Calculated properties

When Hf5TaRu4 in P4/mmm is calculated with DFT (r2SCAN), the interband part of Im ε(ω) at a photon energy of 0.5 eV is 45, the interband part of Im ε(ω) at a photon energy of 0.75 eV is 34, the interband part of Im ε(ω) at a photon energy of 1 eV is 30, the interband part of Im ε(ω) at a photon energy of 1.25 eV is 31, the interband part of Im ε(ω) at a photon energy of 1.5 eV is 25 and the interband part of Im ε(ω) at a photon energy of 2 eV is 23.

When Li2PtSb in F-43m is calculated with DFT (r2SCAN), the interband part of Im ε(ω) at a photon energy of 3 eV is 6.3 and the interband part of Im ε(ω) at a photon energy of 5 eV is 9.7.

When tetragonal WPd$_{6}$Al in P4/mmm is calculated with DFT (r2SCAN), the interband part of Im ε(ω) at a photon energy of 3 eV is 18 and the interband part of Im ε(ω) at a photon energy of 5 eV is 6.6.

We ran DFT (r2SCAN) on tetragonal Zr$_{2}$TaRh in P4/mmm and found that its interband part of Im ε(ω) at a photon energy of 0.5 eV is 88, its interband part of Im ε(ω) at a photon energy of 0.75 eV is 67, its interband part of Im ε(ω) at a photon energy of 1 eV is 51, its interband part of Im ε(ω) at a photon energy of 1.25 eV is 38, its interband part of Im ε(ω) at a photon energy of 1.5 eV is 29 and its interband part of Im ε(ω) at a photon energy of 2 eV is 20.

When LaCo2SiP in I4mm is calculated with DFT (r2SCAN), the interband part of Im ε(ω) at a photon energy of 3 eV is 11 and the interband part of Im ε(ω) at a photon energy of 5 eV is 8.4.

When rhombohedral ordered ScSb$_{0.5}$P$_{0.5}$ in R-3m is calculated with DFT (r2SCAN), the interband part of Im ε(ω) at a photon energy of 3 eV is 16 and the interband part of Im ε(ω) at a photon energy of 5 eV is 7.8.

We ran DFT (r2SCAN) on cubic Ba$_{4}$ScNb$_{3}$O$_{12}$ in Im-3m and found that its interband part of Im ε(ω) at a photon energy of 3 eV is 0.24 and its interband part of Im ε(ω) at a photon energy of 5 eV is 4.4.

We ran DFT (r2SCAN) on tetragonal SrMg$_{2}$ZnSi in I4mm and found that its interband part of Im ε(ω) at a photon energy of 3 eV is 13 and its interband part of Im ε(ω) at a photon energy of 5 eV is 4.7.

We ran r2SCAN+rVV10 on ZnIn5Se8 in F-43m and found that its interband part of Im ε(ω) at a photon energy of 3 eV is 5.0 and its interband part of Im ε(ω) at a photon energy of 5 eV is 10.

When cubic HfTiCoIr in F-43m is calculated with DFT (r2SCAN), the interband part of Im ε(ω) at a photon energy of 0.5 eV is 47, the interband part of Im ε(ω) at a photon energy of 0.75 eV is 31, the interband part of Im ε(ω) at a photon energy of 1 eV is 27, the interband part of Im ε(ω) at a photon energy of 1.25 eV is 27, the interband part of Im ε(ω) at a photon energy of 1.5 eV is 18 and the interband part of Im ε(ω) at a photon energy of 2 eV is 14.

We ran DFT (r2SCAN) on tetragonal Pt$_{15}$AgZn$_{4}$ in P4/mmm and found that its interband part of Im ε(ω) at a photon energy of 3 eV is 12 and its interband part of Im ε(ω) at a photon energy of 5 eV is 4.7.

We ran DFT (r2SCAN) on FeZn3 in P63/mmc and found that its interband part of Im ε(ω) at a photon energy of 0.5 eV is 78, its interband part of Im ε(ω) at a photon energy of 0.75 eV is 59, its interband part of Im ε(ω) at a photon energy of 1 eV is 41, its interband part of Im ε(ω) at a photon energy of 1.25 eV is 38, its interband part of Im ε(ω) at a photon energy of 1.5 eV is 28 and its interband part of Im ε(ω) at a photon energy of 2 eV is 23.

We ran DFT (r2SCAN) on tetragonal Mg$_{12}$PdIn$_{3}$ in P4/mmm and found that its interband part of Im ε(ω) at a photon energy of 0.5 eV is 119, its interband part of Im ε(ω) at a photon energy of 0.75 eV is 77, its interband part of Im ε(ω) at a photon energy of 1 eV is 49, its interband part of Im ε(ω) at a photon energy of 1.25 eV is 43, its interband part of Im ε(ω) at a photon energy of 1.5 eV is 35 and its interband part of Im ε(ω) at a photon energy of 2 eV is 13.

When tetragonal CmIn in P4/mmm is calculated with DFT (r2SCAN), the interband part of Im ε(ω) at a photon energy of 0.5 eV is 44, the interband part of Im ε(ω) at a photon energy of 0.75 eV is 28, the interband part of Im ε(ω) at a photon energy of 1 eV is 23, the interband part of Im ε(ω) at a photon energy of 1.25 eV is 28, the interband part of Im ε(ω) at a photon energy of 1.5 eV is 25 and the interband part of Im ε(ω) at a photon energy of 2 eV is 20.

When orthorhombic Pd$_{5}$AgAu$_{6}$ in Cmmm is calculated with DFT (r2SCAN), the interband part of Im ε(ω) at a photon energy of 0.5 eV is 35, the interband part of Im ε(ω) at a photon energy of 0.75 eV is 26, the interband part of Im ε(ω) at a photon energy of 1 eV is 24, the interband part of Im ε(ω) at a photon energy of 1.25 eV is 21, the interband part of Im ε(ω) at a photon energy of 1.5 eV is 20 and the interband part of Im ε(ω) at a photon energy of 2 eV is 15.

We ran DFT (r2SCAN) on SmCo2B2 in I4/mmm and found that its interband part of Im ε(ω) at a photon energy of 0.5 eV is 18, its interband part of Im ε(ω) at a photon energy of 0.75 eV is 18, its interband part of Im ε(ω) at a photon energy of 1 eV is 30, its interband part of Im ε(ω) at a photon energy of 1.25 eV is 24, its interband part of Im ε(ω) at a photon energy of 1.5 eV is 20 and its interband part of Im ε(ω) at a photon energy of 2 eV is 16.